[MACE-MPA-0 (machine-learned potential)] cubic lanthanum aluminate in Pm3̄m: structural energy difference relative to the I4/mcm form = 6.03 meV/atom
[PET-MAD-S 1.6 (machine-learned potential)] orthorhombic IrVSi₂ in Pmc2₁, -2% (001) biaxial strain: cell volume per atom = 13 Å^3/atom
[r2SCAN meta-GGA] rhombohedral Al₄CoPt₃ in R3: ΔHf = -0.9 eV atom⁻¹
[r2SCAN meta-GGA] monoclinic TiHfSrBaO₆ in Cm: a = 9.905 Å, b-axis lattice constant = 5.719 Å, c-axis length = 5.719 Å, theoretical density = 6.872 g/cm3, nearest-neighbor distance averaged over all atoms = 2.155 Å, cell angle beta (conventional cell) = 125.3 degrees
[DFT (PBEsol)] rhombohedral WNb₂Ta₂P₅ in R3̄m: cell volume per atom = 16 Å^3/atom
[DFT (PBEsol)] rhombohedral magnesium tin nitride (MgSnN₂) in R3m, biaxially strained by +3% in the (112̄0) plane, cell otherwise fixed (remark: without LO-TO splitting): highest phonon wavenumber at q = 0 (without LO–TO splitting) = 630 cm^-1
[PBE+D3] rhombohedral lithium metaarsenate (LiAsO₃) in R3m: lowest zone-center optical phonon frequency (negative if imaginary) = -123.5 cm^-1
[r2SCAN meta-GGA] Sc2YAl2N5 in R-3m: orientationally averaged effective hole mass (harmonic average) = 0.454 m0